Simulation summary

When Mg substituting for Ag in AgGaTe2 in P-4m2 (1 in 8) is calculated with PET-MAD-S 1.6 (machine-learned potential), the substitution energy is -1.35 eV. We ran DFT (r2SCAN) on a Mo substitutional on Co in CsCl-type CoSi (1 in 16) and found that its substitution energy is 0.51 eV. When a Cu substitutional on Al in Al<sub>2</sub>ZnNi<sub>3</sub> in No. 123 (1 in 8) is calculated with PET-OMat-S (machine-learned potential), the substitution energy is 1.19 eV. When Mo substituting for Zr (site 3 of 3) in HfZr5N5 in P-1 (1 in 15) is calculated with hybrid DFT (HSE06), the substitution energy is 2.67 eV. We ran vdW-DF-cx on a Te substitutional on Sb (site 4 of 5) in Al<sub>6</sub>AsSb<sub>5</sub> in No. 8 (1 in 30) (remark: doubtful: it includes the strain energy of another functional's geometry) and found that its substitution energy is 0.36 eV. We ran MACE-MPA-0 (machine-learned potential) on a Hf substitutional on Ta in Co<sub>4</sub>RhTa in No. 216 (1 in 4) and found that its substitution energy is -0.58 eV. When Au substituting for Sn in Ta3Sn in Pm-3n (1 in 8) is calculated with DFT (r2SCAN), the substitution energy is 0.42 eV. We ran SevenNet-l3i5 (machine-learned potential) on a Sb substitutional on As (site 1 of 2) in a sheet of As<sub>3</sub>Se<sub>4</sub> (1 in 12) and found that its substitution energy is -0.16 eV. When an In substitutional on Al (site 1 of 6) in Al<sub>6</sub>Cu<sub>3</sub>Rh in No. 156 (1 in 18) is calculated with r2SCAN+SOC, the substitution energy is 0.60 eV. When a Be substitutional on Cu (site 1 of 2) in Nb<sub>2</sub>Cu<sub>3</sub>O<sub>8</sub> in No. 2 (1 in 6) is calculated with DFT-PBEsol (remark: not the ground state), the substitution energy is -3.36 eV. When a S substitutional on Se (site 1 of 2) in Ga<sub>2</sub>BaSe<sub>4</sub> in No. 66 (1 in 16) is calculated with MACE-MPA-0 (machine-learned potential), the substitution energy is -0.07 eV. We ran DFT (r2SCAN) on In substituting for Pb in CaPbF6 in Fm-3m (1 in 4) (remark: doubtful) and found that its substitution energy is 0.83 eV.